According to r²SCAN50, Cd6SeTe5 (No. 156) has a computed energy gap of 3.53 eV.
At the PET-MAD-S 1.6 (machine-learned potential) level, the lead strontium calcium selenide Pb2SrCaSe4 (No. 10) shows a frequency of the lowest Γ-point optical mode (negative values denote imaginary frequencies) of 41.67 1/cm.
According to DFT-HSE06, Y2SeO6 (No. 121) has a CBM effective mass of 0.62 m0.
At the DFT-r2SCAN level, HZO (HfZrO4) (No. 115) (+2.4% biaxial strain in the (001) plane, other dimensions held) shows a computed direct band gap of 4.521 eV.
At the DFT-HSE06 level, the gold copper antimonide AuCuSb (No. 216) shows a mean atomic volume of 20.5 Å3/atom.
At the DFT-r2SCAN level, the magnesium zirconium phosphide MgZr3P (No. 221) shows a mean atomic volume of 23.6 Å3/atom.
According to DFT-r2SCAN, the vanadium gold carbide V5AuC2 (No. 71) has a computed energy gap of 0.00 eV.
According to DFT-HSE06, C10H14O4Pt (P-1) (-0.5% biaxial strain in the (001) plane) (remark: doubtful) has a hole effective mass (harmonic mean over directions) of 1.862 m0.
At the HISS+SOC level, InAsS4 (I-4) shows a CBM effective mass of 0.82 m0.
At the DFT-r2SCAN level, the beryllium gallium telluride BeGa2Te4 (No. 82) (+2% biaxial strain in the (001) plane, other dimensions held) shows a hole effective mass (harmonic mean over directions) of 0.276 m0, a strain energy of 5.861 meV atom⁻¹ and an average of the two in-plane principal stresses (tension taken as positive) of 1.619 GPa.
According to DFT-r2SCAN, the tungsten chromium oxide WCrO6 (No. 129) (at 10 GPa) has an a of 5.071 angstrom, a lattice parameter c of 7.789 angstrom, a crystal density of 5.503 g/cm3, an average nearest-neighbour interatomic distance of 1.745 angstrom, a shortest O–X distance (X in the first shell) of 1.612 angstrom and a longest O–X distance (X = first-shell neighbor) of 1.840 angstrom.
At the vdW-DF2 level, KPH (P1) shows a computed direct band gap of 1.880 eV.